First-principles data

formula & system & theory & remark & result \\
\hline
non-polar orthorhombic (Pbcn) HfO2 with Sn on 3.12% of the cation sites & stress-free, one quasi-random Hf31SnO64 cell & DFT (r2SCAN) & not checked against measurements & shortest axis of the pseudocubic unit cell 4.902 angstrom; middle pseudocubic lattice parameter 5.221 angstrom; max(apc, bpc, cpc) 5.739 angstrom \\
β-Si3N4(0001) with surface group densities of 6.0 nm⁻² for OH and 6.0 nm⁻² for NH & etch step (*N)2(*NH)SiF + H2O(g) → (*N)(*NH)SiF(OH) + *NH (H2O breaking the Si-N back bond (to *N)), 1.50 nm² cell & RPBE//r2SCAN+rVV10 & not checked against measurements; the surface is metastable, as it has a lower form & adsorption energy of the pre-reaction complex (negative if exothermic) -0.17 eV; product energy relative to the separated reactants 1.26 eV; reaction energy at the most favourable site found (product relative to separated reactants) 0.51 eV \\